{"compound": "S-decorated O vacancy near the interface of amorphous HfO2 on amorphous InGaZn4O7", "system": "in the amorphous InGaZn4O7, 0.6 Å away from interface 1", "method": "TASK", "remark": "one site in one model; shallow levels aren't counted; includes a wider rearrangement of the stack", "stable charge with the Fermi level at the VBM of amorphous InGaZn4O7 [e]": 4, "stable charge with the Fermi level at the CBM of amorphous InGaZn4O7 [e]": 0.00}
{"compound": "Zn on Al's site near the interface of amorphous Al2O3 on amorphous InGaZn4O7", "system": "0.4 Å into the amorphous InGaZn4O7 from interface 1, at a site bonded to 5 O", "method": "HSE06", "remark": "one site in one model; shallow levels aren't counted", "stable charge with the Fermi level at the VBM of amorphous InGaZn4O7 [e]": 0.00, "stable charge with the Fermi level at the CBM of amorphous InGaZn4O7 [e]": -1}